Calculated properties

Si-III by LDA → energy relative to the diamond cubic phase 120.3 meV/atom